DFT results

| crystal | symmetry | case | theory | remark | result |
|---|---|---|---|---|---|
| rhombohedral In2NbS2 | R3m | wavelength: 633, thickness: 10 | r²SCAN, for the best-conducting or the mean polarisation | - | E_pl of the lowest plasmon mode (best-conducting or average polarization) 4.08 eV |
| CdIn | P4/mmm | - | PBEsol | - | average linear CTE at room temperature from full quasi-harmonic PBEsol calculations 53.1 10⁻⁶/K; magnitude ratio of negative to positive mode contributions to the CTE at room temperature (PBEsol) 0.0 % |
| Pt3Te2 | R-3m | - | r2SCAN | - | spin polarization of the current (negative for minority spin) 0.0 %; ω_p,min over all directions 4.54 eV; free-carrier plasma frequency along the direction where it is highest 6.13 eV; resistivity scaling figure of merit ρ_0 × λ 11.6 10⁻¹⁶ Ω m²; resistivity × electron MFP, best axis 10.1 10⁻¹⁶ Ω m²; (ρλ)_max (worst axis) 16.4 10⁻¹⁶ Ω m² |
| orthorhombic AcBiBr | Cmcm | wavelength: 633, thickness: 10 | r²SCAN, for the best-conducting or the mean polarisation | - | E_pl of the lowest plasmon mode (best-conducting or average polarization) 11.33 eV; interband onset energy (interband ε₂ = 1, best-conducting or average polarisation) 0.33 eV |
| orthorhombic K3NpO4(OH)2 | Pccn | - | r2SCAN | - | magnetic moment per atom 0.00 μB per atom |
| orthorhombic BaTa2O6 | Pbam | - | PBEsol | - | average linear CTE at room temperature from full quasi-harmonic PBEsol calculations 7.6 10⁻⁶/K; magnitude ratio of negative to positive mode contributions to the CTE at room temperature (PBEsol) 3 %; PBEsol thermal pressure coefficient between 300 and 1000 K 2.92 MPa/K |
| rhombohedral La2NF | R-3m | - | r2SCAN | - | magnetic moment per atom 0.00 μB per atom |
| inverse perovskite LiSrH3 | - | - | r²SCAN+rVV10 | - | theoretical band gap E_g 2.39 eV |
| monoclinic LaIBr2 | P21/m | - | r²SCAN, of the electrons alone | - | birefringence 0.141; index of refraction 2.145 |
| orthorhombic Na2RuONCl5 | Pmn21 | - | r2SCAN | - | average volume per atom 22.5 Å3/atom |
| rhombohedral K2SrBe2F8 | R-3m | - | r²SCAN+rVV10 | - | theoretical direct band gap 8.47 eV |
| CaBeB2O5 | I-4 | - | r2SCAN | without LO-TO splitting | highest optical phonon frequency at Γ 1429 1/cm |
| trigonal CdGa2Ge2Te2Br2 | P-3m1 | - | HSE06 with spin-orbit coupling | - | HSE06 lowest direct band gap minus fundamental band gap, both including spin–orbit coupling 0.00 eV |
| tetragonal SrMg3Tl | P4/nmm | - | r2SCAN | - | heat of formation -0.24 eV per atom |
| hexagonal Li4Pd3Ag | P-6m2 | - | phonons alone in r²SCAN, at 300 K | - | electronic mean free path ℓ at room temperature calculated with r²SCAN 29.8 nm |
| tetragonal KYNi3As3O | P4/nmm | - | PBEsol | - | average volume per atom 17.3 Å3/atom |